Simulation summary

## Pb3Y (Pm-3m)
RPBE results
lowest optical phonon at the zone centre (negative if imaginary): 60.88 cm⁻¹

## ReMoS4 (Cm)
r2SCAN+D3(BJ) results
density of states within about 0.2 eV of the Fermi level: 0.469 states/eV per atom